A complex of an Al dopant on a Si site and an As dopant on a Si site in low quartz (SiO2) (net spin 1 μB at charge +1 and 0 μB at charge 0) was studied in HISS, where its mass-weighted displacement ΔQ between the charge states (+1/0) equals 2.15 amu^½ Å and its largest displacement of an atom between the charge states (+1/0) equals 0.17 Å.
Within LC-ωPBE-D3(BJ)/SMD//B3LYP-D4, Si-O bond breaking by H3PO4(aq) in SiO2 modeled as a SiF3-OSi(OH)3 cluster (2 further explicit waters, etchant at 1 mol/L, associative path) (remark: this method missed its lab check; the change with temperature is unreliable; a lower path may exist) is found to have a log10 of the Eyring rate per bond in s⁻¹ (80 °C, 1 mol/L of etchant) of 4.9 and a log10 of the Eyring rate per bond in s⁻¹ (160 °C, 1 mol/L of etchant) of 4.2.
interstitial O in amorphous In-Ga-Zn oxide (In:Ga:Zn = 2:1:1) (at a site where it rests at charge 0 as a peroxide ion, with O bonded to Ga at 2.01 Å, In at 2.18 Å, and O bonded to In at 2.20 Å, In at 2.21 Å, In at 2.60 Å, Fermi level at the conduction band minimum, against ½O2) was studied in HSE06 (relaxed in HSE06) (remark: a learned potential made the glass; not checked against measurements, and a related check on crystals missed; one site in one model; includes a lasting rearrangement of the glass), where its formation energy (charge -2) equals -0.74 eV.
a bilayer of α-In2Se3-type Ga2Te3 (fourfold side up) on α-In2Se3-type Ga2Te3 (fourfold side down) in AbBcA BcAaB stacking (sites lettered from the bottom, anions in capitals) was studied in rev-vdW-DF2 (remark: not checked against measurements; rough, as the gap is nearly or fully closed; a layer's own planes slip at some shifts, so it may keep its form only by symmetry), where its interlayer shear mode of rigid layers equals 14.5 cm-1 and its interlayer breathing mode of rigid layers equals 19.1 cm-1.